| compound | space group | system | theory | remark | result |
|---|---|---|---|---|---|
| Ir$_{2}$GaSb | #187 | shear strain of +3% between the [11$\bar{2}$0] and [1$\bar{1}$00] directions | PET-MAD-S 1.6 (machine-learned potential) | - | energy relative to the unstrained cell 0.892 meV/atom; shear stress 0.580 GPa |
| ordered CdS$_{0.5}$Se$_{0.5}$ | #115 | -3% (001) biaxial strain | Stillinger-Weber (force field) | - | energy relative to the unstrained cell 16.42 meV/atom; mean in-plane stress, positive in tension -3.448 GPa |
| wurtzite AlN | - | +1.5% (0001) biaxial strain | MEAM (force field) | - | energy relative to the unstrained cell 4.918 meV/atom; mean in-plane stress, positive in tension 4.756 GPa |
| ordered PbHf$_{0.5}$Ti$_{0.5}$O$_{3}$ | #99 | uniaxial strain ε = +0.5% along [001] | PBEsol | - | energy relative to the unstrained cell 0.058 meV/atom; uniaxial stress, positive in tension 0.492 GPa |
| MgCr$_{2}$O$_{4}$ | #141 | +3% (001) biaxial strain | rigid-ion Morse (force field) | doubtful | energy relative to the unstrained cell 11.96 meV/atom; mean in-plane stress, positive in tension 5.856 GPa |
| ordered Hf$_{0.5}$Zr$_{0.5}$N | #123 | +2% uniaxial deformation along [100], cell otherwise fixed | SevenNet-0 (machine-learned potential) | - | energy relative to the unstrained cell 5.670 meV/atom; uniaxial stress, positive in tension 7.470 GPa |
| Ta$_{2}$NbW$_{3}$ | #65 | +1% (001) biaxial strain | PET-OMAD-S (machine-learned potential) | - | energy relative to the unstrained cell 2.612 meV/atom; mean in-plane stress, positive in tension 2.541 GPa |
| grattarolaite (Fe3PO7) | R3m | +1.2% biaxial strain in the (0001) plane | PET-OMat-S (machine-learned potential) | not the ground state | energy relative to the unstrained cell 1.850 meV/atom; mean in-plane stress, positive in tension 2.100 GPa |
| ordered Ba$_{0.5}$Sr$_{0.5}$TaO$_{3}$ | #123 | uniaxial strain ε = -1.6% along [100] | PET-MAD-S 1.6 (machine-learned potential) | - | energy relative to the unstrained cell 4.028 meV/atom; uniaxial stress, positive in tension -6.148 GPa |
| PtAgCu$_{3}$ | #160 | (11$\bar{2}$0) plane strained biaxially by +3.6%, remaining dimensions unchanged | EAM (force field) | - | energy relative to the unstrained cell 27.67 meV/atom; mean in-plane stress, positive in tension 8.511 GPa |
| B1 PbTe | - | +2% uniaxial deformation along [001], cell otherwise fixed | revPBE | - | energy relative to the unstrained cell 3.876 meV/atom; uniaxial stress, positive in tension 1.651 GPa |
| LiZnSb | #186 | uniaxial strain ε = +1.2% along [010] | LDA | - | energy relative to the unstrained cell 0.625 meV/atom; uniaxial stress, positive in tension 0.981 GPa; hole mass (harmonic mean over directions) 0.125 m_e |
| Mg$_{2}$PCl | #160 | -2.4% (0001) biaxial strain | PBE | - | energy relative to the unstrained cell 9.390 meV/atom; mean in-plane stress, positive in tension -2.455 GPa |
| Nb3Sb | Pm-3n | -1.6% uniaxial strain along [001] | PBE | - | energy relative to the unstrained cell 4.372 meV/atom; uniaxial stress, positive in tension -4.631 GPa |
| Ag$_{2}$Sn$_{3}$ | #164 | -3% uniaxial deformation along [11$\bar{2}$0], cell otherwise fixed | PBE | doubtful | energy relative to the unstrained cell 5.403 meV/atom |
| K4ZnP2 | C2221 | +4.5% biaxial strain in the (001) plane, other dimensions held | PBEsol | - | energy relative to the unstrained cell 13.78 meV/atom; mean in-plane stress, positive in tension 1.730 GPa |